First-principles data

Mo2InC [P-6m2] by DFT-HSE06 => DOS near EF (about ±0.2 eV) 0.407 states/eV per atom, ⟨vF⟩ 5.055 10⁵ m/s